Computed values

When a (2 0 1)-oriented surface of ordered InSb0.5As0.5 (space group P41212, No. 92) is calculated with r²SCAN+rVV10, the surface energy per unit area is 0.47 J m-2.

When Cd5(SH)S4Cl (space group Pmn21, No. 31) is calculated with HSE06+D3, the V/N is 22.6 Å³ per atom.

When Cs2Ba3Mo3Re2O20 (space group I41/a) is calculated with r²SCAN, Reuss's bound at 300 K, the bulk modulus in the Reuss approximation at T = 300 K from the r2SCAN meta-GGA is 34.8 GPa.

We ran r2SCAN meta-GGA on AlSbSiO6 (space group P42nm) and found that its B_0 is 252 GPa.

When a (0 0 1)-oriented surface of VNi12CuZn2 (space group I4/mmm, No. 139) is calculated with r2SCAN meta-GGA, the surface energy per unit area is 2.44 J m-2.

When low-temperature monoclinic BaBiO3 (space group P21/c) is calculated with r2SCAN meta-GGA, the computed VBM–CBM gap is 0.31 eV.

We ran r2SCAN meta-GGA on NaTi2SnB3 (space group P-3m1, No. 164) and found that its average surface energy γ_avg of the Wulff particle is 0.74 J m-2, its proportion of the equilibrium particle surface occupied by the dominant facet type is 72 %, its flatness of the equilibrium crystal shape is 4.81, its equilibrium crystal shape (ECS) elongation is 1, its Wulff crystal sphericity is 0.63 and its formation energy ΔE_f for a 5 nm crystallite is -0.613 eV per atom.

We ran the study of a defect in HSE06 (on r²SCAN's structures) on a fluorine atom occupying an oxygen lattice site in NdSbSiO6 (space group P312, No. 149) (remark: 4f levels left out) and found that its HSE06 donor transition level of the dopant below the conduction-band minimum is 1.56 eV, its HSE06 defect acceptor level above the VBM is 4.25 eV and its distance of the deepest charge transition level from the closer band edge, calculated with HSE06 is 1.56 eV.

We ran r²SCAN+rVV10 on AlGe2VO8 (space group Cmmm, No. 65) and found that its computed VBM–CBM gap is 1.08 eV.

We ran r2SCAN meta-GGA on Mg14Rh6IrCu21 (space group P1) and found that its theoretical density is 6.79 g/cm^3, its formation energy with respect to competing phases is 19 meV per atom, its cohesive energy per atom is 3.67 eV per atom and its density of states at the Fermi energy is 0.43 per eV per atom.

We ran r2SCAN meta-GGA on Mg6Cd6Sn12BiP23 (space group P1, No. 1) and found that its electronic dielectric permittivity ε_el (r2SCAN meta-GGA) is 9.44.

When CaSnS2 (space group R-3m) is calculated with HSE06+D3, the computed VBM–CBM gap is 1.73 eV.

When a (1 0 -1)-oriented surface of PaOI3 (space group C2/m, No. 12) is calculated with r²SCAN+rVV10, the surface energy per unit area is 0.12 J m-2.

We ran r2SCAN meta-GGA on NiMn3Mo2N6 (space group R3m, No. 160) and found that its elastic shear modulus is 127 GPa and its modulus of elasticity in tension is 326 GPa.

When a (2 0 1)-oriented surface of Ga(OH)2F (space group C2, No. 5) (against: InP) is calculated with band alignment (HSE06, as a correction to r²SCAN+rVV10) (remark: a learned potential puts a cut that couldn't be used 0.16 J/m² lower), the HSE06 conduction band offset relative to InP for the most stable surface is 0.68 eV, the hybrid-functional (HSE06) hole barrier ΔE_v from InP for the most stable surface is 3.79 eV and the lower of the HSE06 electron and hole injection barriers from InP is 0.68 eV.

We ran r2SCAN meta-GGA on TlHf2S4 (space group Pnma, No. 62) and found that its V/N is 22.0 Å³ per atom.

We ran GGA-PBEsol on AcHf2N3 (space group P-3m1, No. 164) and found that its theoretical density is 12.69 g/cm^3, its formation energy with respect to competing phases is 14 meV per atom and its density of states at the Fermi energy is 0.24 per eV per atom.

We ran HSE06 hybrid DFT on a neutral vacancy on the oxygen sublattice in Ti3(AsO4)4 (space group Fd-3, No. 203) and found that its ΔM_tot per vacancy is 0.00 Bohr magnetons.

When RaMg2Sb2 (space group P-3m1, No. 164) is calculated with r2SCAN meta-GGA, the V/N is 33.9 Å³ per atom.

When La3NTe3 (space group P-1, No. 2) is calculated with r²SCAN+rVV10, the magnetic moment per atom is 0.00 Bohr magnetons per atom.

We ran r²SCAN+D4 on V2MoO8 (space group P-3m1, No. 164) and found that its theoretical density is 3.59 g/cm^3.

We ran r2SCAN meta-GGA on kesterite Ag2ZnSiSe4 and found that its magnetic moment per atom is 0.00 Bohr magnetons per atom.

When KRh8Sb5 (space group P4/mmm, No. 123) is calculated with r2SCAN meta-GGA, the elastic shear modulus is 37 GPa and the modulus of elasticity in tension is 95 GPa.

We ran r2SCAN meta-GGA on ScHfSi2 (space group Amm2, No. 38) and found that its theoretical density is 6.68 g/cm^3, its formation energy with respect to competing phases is 17 meV per atom, its cohesive energy per atom is 5.80 eV per atom and its density of states at the Fermi energy is 0.37 per eV per atom.

We ran r²SCAN+rVV10 on RaTi3Bi5 (space group P6/mmm, No. 191) and found that its elastic shear modulus is 14.3 GPa and its modulus of elasticity in tension is 39 GPa.

When CuMg12Ni4ScO18 (space group P4/nmm, No. 129) is calculated with r²SCAN+U, the maximum local moment m_max is 1.68 Bohr magnetons, the net magnetization is 0.00 T and the energy by which FM order is favored over the best competing order is -40 meV per magnetic atom.

We ran r2SCAN meta-GGA on InTaF6 (space group R-3m, No. 166) and found that its flatness of the equilibrium crystal shape is 1.25 and its equilibrium crystal shape (ECS) elongation is 1.

We ran r2SCAN meta-GGA on Ca3Y2S6 (space group C2/m, No. 12) and found that its magnetic moment per atom is 0.00 Bohr magnetons per atom.

We ran r2SCAN meta-GGA on BaIr2C (space group P4/mmm, No. 123) and found that its formation energy per atom is -0.13 eV per atom.

We ran r2SCAN meta-GGA on HfTa3Ge4Sb3Te (space group P4mm) and found that its magnetic moment per atom is 0.00 Bohr magnetons per atom.

We ran r2SCAN meta-GGA on CsAlS2 (space group C2/c, No. 15) and found that its magnetic moment per atom is 0.00 Bohr magnetons per atom.

When Ca2Ag17 (space group R-3m, No. 166) is calculated with r2SCAN meta-GGA, the theoretical density is 8.57 g/cm^3, the formation energy with respect to competing phases is 18 meV per atom, the cohesive energy per atom is 2.87 eV per atom and the density of states at the Fermi energy is 0.27 per eV per atom.